Mg2SSe (#166), biaxially strained by +0.5% in the (0001) plane / DFT (PBEsol) / E_strain 0.423 meV per atom / mean in-plane stress σ∥ (positive = tensile) 0.750 GPa
PbSnSe2 (P4/mmm), -1.6% biaxial strain in the (001) plane / r2SCAN+SOC / E_strain 6.958 meV per atom / mean in-plane stress σ∥ (positive = tensile) -2.544 GPa
Sb3Se2 (R-3m), -3.6% biaxial strain in the (0001) plane / SevenNet-l3i5 (machine-learned potential) / E_strain 14.75 meV per atom / mean in-plane stress σ∥ (positive = tensile) -2.317 GPa
ZnAl2O4 spinel (Fd-3m), -1.5% biaxial strain in the (001) plane, other dimensions held / PET-MAD-S 1.6 (machine-learned potential) / E_strain 5.991 meV per atom / mean in-plane stress σ∥ (positive = tensile) -7.007 GPa
Zr3N2 (#166), uniaxial ε_[1-100] = +2.4%, ε⊥ = 0 / PET-MAD-S 1.6 (machine-learned potential) / E_strain 7.381 meV per atom / uniaxial stress σ (positive in tension) 6.540 GPa
HfNiBi (F-43m), -3% biaxial strain in the (110) plane / SevenNet-0 (machine-learned potential) / E_strain 13.25 meV per atom / mean in-plane stress σ∥ (positive = tensile) -3.853 GPa
Ruddlesden-Popper Ba2SnO4 (I4/mmm), +4.5% uniaxial strain along [100], other dimensions held / r2SCAN meta-GGA / E_strain 16.98 meV per atom / uniaxial stress σ (positive in tension) 7.225 GPa
Cu2ScAlSe4 (#121), biaxially strained by +0.5% in the (001) plane / r2SCAN+D3(BJ)+SOC / E_strain 0.250 meV per atom / mean in-plane stress σ∥ (positive = tensile) 0.355 GPa
Gd3ScO (#221), biaxially strained by -2.4% in the (001) plane / MACE-MPA-0 (machine-learned potential) (remark: not the ground state) / E_strain 10.79 meV per atom / mean in-plane stress σ∥ (positive = tensile) -3.203 GPa
beta-silicon nitride (#176), under biaxial strain of +1.5% in the (0001) plane, other dimensions fixed / TM / E_strain 8.442 meV per atom / mean in-plane stress σ∥ (positive = tensile) 8.757 GPa
Pb2Sn2Se2TeS (#8), [010] axis strained uniaxially by -1.6% / DFT (PBEsol) / E_strain 1.282 meV per atom / uniaxial stress σ (positive in tension) -0.923 GPa
Sc6Al2CN (#225), uniaxial ε_[111] = +2.4%, ε⊥ = 0 / PET-OMAD-S (machine-learned potential) / E_strain 6.390 meV per atom / uniaxial stress σ (positive in tension) 4.859 GPa
Fr2NbOF5 (#107), [100] axis strained uniaxially by -4.5% / r2SCAN+rVV10 / E_strain 2.251 meV per atom / uniaxial stress σ (positive in tension) -0.745 GPa
alpha-lead(IV) oxide, [100] axis strained uniaxially by +0.5% / DFT-LDA / E_strain 0.058 meV per atom / uniaxial stress σ (positive in tension) 0.468 GPa
In2ZrF6 (#12), [100] axis strained uniaxially by -2% / r2SCAN+SOC / E_strain 1.079 meV per atom / uniaxial stress σ (positive in tension) -0.900 GPa
Ge3Si (#160), biaxially strained by +1% in the (0001) plane / GFN1-xTB (tight binding) / E_strain 2.101 meV per atom / mean in-plane stress σ∥ (positive = tensile) 1.396 GPa
ZrCoZn (#63), [001] axis strained uniaxially by +1.6% / MACE-MPA-0 (machine-learned potential) / E_strain 1.769 meV per atom / uniaxial stress σ (positive in tension) 2.240 GPa
hexagonal La2O3 (P-3m1), +2% uniaxial strain along [1-100], other dimensions held / r2SCAN meta-GGA / E_strain 3.891 meV per atom / uniaxial stress σ (positive in tension) 4.037 GPa
HfTi2SiC4 (#156), biaxially strained by -0.8% in the (0001) plane / r2SCAN+D3(BJ)-ATM / E_strain 1.432 meV per atom / mean in-plane stress σ∥ (positive = tensile) -2.233 GPa
zirconium molybdate (#15), [001] axis strained uniaxially by -0.75% / r2SCAN+rVV10 / E_strain 0.361 meV per atom / uniaxial stress σ (positive in tension) -1.203 GPa
Cs2Li3At5 (#12), biaxially strained by +1.2% in the (100) plane / PET-MAD-S 1.6 (machine-learned potential) (remark: doubtful: it relaxed to a cell whose proportions differ from the given one's by over 8%) / E_strain 0.575 meV per atom / mean in-plane stress σ∥ (positive = tensile) 0.168 GPa
δ-Pd2Al3, biaxially strained by -1% in the (11-20) plane / EAM (force field) / E_strain -6.164 meV per atom / mean in-plane stress σ∥ (positive = tensile) 2.715 GPa
Y2CS (R3m), -2.25% biaxial strain in the (11-20) plane, other dimensions held / MS1 / E_strain 17.39 meV per atom / mean in-plane stress σ∥ (positive = tensile) -6.554 GPa
NiAs-type MgSe (P63/mmc), +0.75% biaxial strain in the (0001) plane / AM05 / E_strain 1.016 meV per atom / mean in-plane stress σ∥ (positive = tensile) 1.031 GPa